First-principles data

Compound  Space group  Theory  Result
KHg$_2$Br$_4$  P1, No. 1  r2SCAN+rVV10  mean Bader effective charge Q$_B$ of K 0.86 e; mean Bader effective charge Q$_B$ of Hg 0.56 e; mean Bader effective charge Q$_B$ of Br -0.49 e
CdAl4As4S  R3m  r2SCAN  in-plane (ab) hole effective mass 0.57 mₑ; hole effective mass along c 12 mₑ